Calculated properties

We ran PET-OMAD-S (machine-learned potential) on InGa$_{3}$As$_{3}$N in #6 and found that its shear modulus (Hill average) is 40.37 GPa, its Young's modulus (Hill average) is 102.7 GPa, its highest zone-centre vibration of the computed cell is 542.1 cm⁻¹, its energy of mixing from InGa3As4 and InGa3N4 in the Pm structure is 81.14 meV/atom, its Poisson's ratio (Hill average) is 0.272 and its Vickers hardness (empirical estimate) is 6.097 GPa.

When In$_{4}$Al$_{2}$P$_{3}$Sb$_{3}$ in #156 is calculated with MACE-MPA-0 (machine-learned potential), the shear modulus (Hill average) is 22.18 GPa, the Young's modulus (Hill average) is 58.57 GPa, the elastic constant C11 is 90.37 GPa, the elastic constant C12 is 39.61 GPa, the elastic constant C13 is 34.17 GPa and the elastic constant C33 is 93.14 GPa.

When CdAlPS in #160 is calculated with MACE-MPA-0+D3(BJ) (machine-learned potential), the shear modulus (Hill average) is 24.42 GPa, the Young's modulus (Hill average) is 66.44 GPa, the elastic constant C11 is 122.5 GPa, the elastic constant C12 is 59.91 GPa, the elastic constant C13 is 54.16 GPa and the elastic constant C33 is 131.1 GPa.

When Cu$_{3}$PSe$_{4}$ in #215 is calculated with SevenNet-l3i5 (machine-learned potential), the shear modulus (Hill average) is 16.27 GPa, the Young's modulus (Hill average) is 45.07 GPa, the elastic constant C11 is 78.93 GPa, the elastic constant C12 is 58.16 GPa, the elastic constant C44 is 22.00 GPa and the Poisson's ratio (Hill average) is 0.385.

When BaCaSbF in #129 is calculated with PBEsol, the shear modulus (Hill average) is 16.67 GPa, the Young's modulus (Hill average) is 43.19 GPa, the elastic constant C11 is 62.45 GPa, the elastic constant C12 is 20.93 GPa and the elastic constant C13 is 27.43 GPa.

When CoPt7 in Fm-3m is calculated with PBEsol, the shear modulus (Hill average) is 89.50 GPa, the Young's modulus (Hill average) is 242.4 GPa, the elastic constant C11 is 367.8 GPa, the elastic constant C12 is 231.4 GPa, the elastic constant C44 is 107.4 GPa and the largest spin moment on one atom is 2.108 μB.

We ran MACE-MPA-0 (machine-learned potential) on ZnWF$_{6}$ in #149 and found that its shear modulus (Hill average) is 19.74 GPa, its Young's modulus (Hill average) is 51.64 GPa, its elastic constant C11 is 63.06 GPa, its elastic constant C12 is 29.76 GPa, its elastic constant C13 is 36.01 GPa and its elastic constant C33 is 78.03 GPa.

We ran PET-OMAD-S (machine-learned potential) on CuCd$_{2}$GaS$_{4}$ in #82 and found that its shear modulus (Hill average) is 24.06 GPa, its Young's modulus (Hill average) is 64.80 GPa, its elastic constant C11 is 90.98 GPa, its elastic constant C12 is 62.12 GPa, its elastic constant C13 is 60.64 GPa and its elastic constant C33 is 85.83 GPa.

When SrGe$_{2}$Bi in #123 is calculated with PET-MAD-S 1.6 (machine-learned potential), the shear modulus (Hill average) is 20.61 GPa, the Young's modulus (Hill average) is 54.18 GPa, the elastic constant C11 is 66.85 GPa, the elastic constant C12 is 36.96 GPa, the elastic constant C13 is 39.67 GPa and the elastic constant C33 is 72.15 GPa.

When CaSnSe2 in P4/mmm is calculated with LDA, the shear modulus (Hill average) is 31.27 GPa, the Young's modulus (Hill average) is 79.77 GPa, the elastic constant C11 is 103.6 GPa, the elastic constant C12 is 56.10 GPa, the elastic constant C13 is 17.08 GPa and the elastic constant C33 is 145.4 GPa.

When Hf$_{5}$Hg in #123 is calculated with MACE-MPA-0 (machine-learned potential), the shear modulus (Hill average) is 38.37 GPa, the Young's modulus (Hill average) is 102.8 GPa, the elastic constant C11 is 174.0 GPa, the elastic constant C12 is 58.25 GPa, the elastic constant C13 is 93.67 GPa and the elastic constant C33 is 120.9 GPa.

We ran MACE-MPA-0 (machine-learned potential) on Ti$_{4}$GaB$_{2}$S in #187 and found that its shear modulus (Hill average) is 81.43 GPa, its Young's modulus (Hill average) is 203.1 GPa, its elastic constant C11 is 219.3 GPa, its elastic constant C12 is 74.73 GPa, its elastic constant C13 is 92.95 GPa and its elastic constant C33 is 251.2 GPa.

We ran PET-OMAD-S (machine-learned potential) on TaMo$_{2}$Ga in #123 and found that its shear modulus (Hill average) is 71.93 GPa, its Young's modulus (Hill average) is 193.2 GPa, its elastic constant C11 is 274.9 GPa, its elastic constant C12 is 175.9 GPa, its elastic constant C13 is 155.2 GPa and its elastic constant C33 is 321.9 GPa.

We ran PET-OMat-S (machine-learned potential) on PtCo$_{4}$Pd in #10 and found that its shear modulus (Hill average) is 92.12 GPa, its Young's modulus (Hill average) is 238.8 GPa, its Poisson's ratio (Hill average) is 0.296, its longitudinal speed of sound in a polycrystal is 5.205 km/s, its transverse speed of sound in a polycrystal is 2.802 km/s and its elastic Debye temperature is 399.5 K.

When BaAuZn$_{2}$Si in #107 is calculated with PET-OMat-S (machine-learned potential), the shear modulus (Hill average) is 25.20 GPa, the Young's modulus (Hill average) is 66.00 GPa, the elastic constant C11 is 90.63 GPa, the elastic constant C12 is 32.07 GPa, the elastic constant C13 is 46.94 GPa and the elastic constant C33 is 87.55 GPa.

When RhCu$_{2}$Al$_{3}$ in #65 is calculated with MACE-MPA-0 (machine-learned potential), the shear modulus (Hill average) is 40.41 GPa, the Young's modulus (Hill average) is 111.3 GPa, the Poisson's ratio (Hill average) is 0.377, the longitudinal speed of sound in a polycrystal is 5.613 km/s, the transverse speed of sound in a polycrystal is 2.493 km/s and the elastic Debye temperature is 354.1 K.